DFT results

1. Ag1 Mo6 S8 (R-3): r²SCAN RMS Fermi velocity v_F,rms 2.04 10⁵ m/s, maximum-to-minimum plasma frequency ratio 1.20
2. NiAs-type PtSb (P63/mmc): GGA-PBEsol net magnetic moment μ 0.00 μ_B/atom
3. Cu1 Hg1 Se2 Tl1 (Pnma): r²SCAN net magnetic moment μ 0.00 μ_B/atom
4. F1 Na3 O3 Se1 (R3m): r2SCAN, of the electrons alone, at long wavelengths refractive index (RI) 1.601, birefringence δ 0.074